Simulation summary

harmonic transition-state theory on r2SCAN+rVV10//rev-vdW-DF2 predicts that the reaction Ru(CH2CHCHCH2)(PhEt)* → Ru(CH2CHCCH2)(PhEt)* + H* on Ru(10-15) precovered with 5.9 NH per nm² (1.69 nm² cell, PhEt: ethylbenzene) (remark: the same calculation in rev-vdW-DF2 missed its lab check on clean surfaces' barriers; the layer rearranges into a higher form than its reference, and a lower one may exist; the search may have missed a lower arrangement of the layer; may be too fast, as any rise to the separated fragments isn't counted) has a log10 of the forward rate constant in s⁻¹ (200 °C) of -3.2, a log10 of the forward rate constant in s⁻¹ (300 °C) of -0.2, a log10 of the forward rate constant in s⁻¹ (400 °C) of 1.9 and a log10 of the reaction probability per collision from the gas (300 °C, if the layer doesn't block it) of 0.0.
harmonic transition-state theory on rev-vdW-DF2 predicts that the reaction Ir(hfac)(CO)2* + O* → Ir(hfac)(CO)* + CO2* on Ir(211) (hfac: hexafluoroacetylacetonate) (remark: this method missed its lab check on barriers; only an estimate, as no saddle converged) has a log10 of the forward rate constant in s⁻¹ (200 °C, per site at unit coverages) of -6.6, a log10 of the forward rate constant in s⁻¹ (300 °C, per site at unit coverages) of -3.2, a log10 of the forward rate constant in s⁻¹ (400 °C, per site at unit coverages) of -0.7 and a log10 of the backward rate constant in s⁻¹ (300 °C, per site at unit coverages) of 1.6.
harmonic transition-state theory on RPBE//rev-vdW-DF2 gives CH₃CH* → CH₃C* + H* on the Ni/Si-terminated NiSi(010) surface (lattice parameters b < a < c) a log10 of the forward rate constant in s⁻¹ (200 °C) of 4.8, a log10 of the forward rate constant in s⁻¹ (300 °C) of 6.3, a log10 of the forward rate constant in s⁻¹ (400 °C) of 7.3 and a log10 of the backward rate constant in s⁻¹ (300 °C, per site at unit coverages) of 7.9.
harmonic transition-state theory on rev-vdW-DF2 predicts that the ZrI₃–H bond-breaking step ZrHI₃* → ZrI₃* + H* on Al-terminated D023-ZrAl₃(110) (remark: this method missed its lab check on barriers) has a log10 of the forward rate constant in s⁻¹ (200 °C) of 8.2, a log10 of the forward rate constant in s⁻¹ (300 °C) of 9.1, a log10 of the forward rate constant in s⁻¹ (400 °C) of 9.7 and a log10 of the backward rate constant in s⁻¹ (300 °C, per site at unit coverages) of 12.4.